DFT results

Q: What does r2SCAN on r2SCAN+rVV10 geometries give for an unsupported (010) nanosheet comprising 7 cationic layers of orthorhombic Pca21-HfO2 (polar axis ∥ c, adsorbate-free) (remark: not checked against measurements)?
A: The specific surface energy (mean of both faces) is 2.1 J/m², the relative energy ΔE referenced to monoclinic P21/c bulk is 562.0 meV per cation, the energy of the parent bulk crystal relative to the bulk monoclinic (P21/c) phase is 61.7 meV per cation and the absolute vacuum-level difference between the two surfaces is 0.21 eV.

Q: What does TASK on r2SCAN geometries give for Si3Ge:In (P-4m2, 12.5% of Ge sites, [In] = 1.5×10²¹ cm⁻³) (periodically doped ordered alloy, neutral impurities, r2SCAN cell parameters from before doping, excluding SOC) (remark: not checked against measurements; the mass is rough, as the band is strongly mixed)?
A: The relative band velocity at EF (doped/undoped, with the dopant-array band-folding correction) is 0.98.

Task: estimate the HSE06 result for vacancy-compensated, anion-doped Pca2₁ Hf0.5Zr0.5O2 with N on 9.38% of anion sites and 4.69% of O sites empty (relaxed lattice parameters and positions (zero stress), one Hf16Zr16O55N6 SQS, no configurational averaging) (remark: the polar phase is strongly distorted; a more distorted form of the stress-free polar phase is lower).
Answer: direction-averaged clamped-strain static permittivity 24.3, static dielectric tensor component ε11 at fixed strain, with 1 along the long axis a 21.6, ε22^S (static) 24.8 and static dielectric constant along the polar c axis at fixed strain 26.6

Q: What does r2SCAN+rVV10 give for the reaction O-H* + MoO2(acac)2 → O-MoO(OH)(acac)2* (MoO2(acac)2 = bis(acetylacetonato)dioxomolybdenum) on amorphous WO3, OH coverage 4.1 nm⁻² (native WOx model) (in-plane cell area 1.46 nm²) (remark: one patch of a glass that a learned potential made)?
A: The q_Bader of the reacting H atom at the transition state is 0.66 e and the q_Bader of the reacting Mo atom at the transition state is 2.82 e.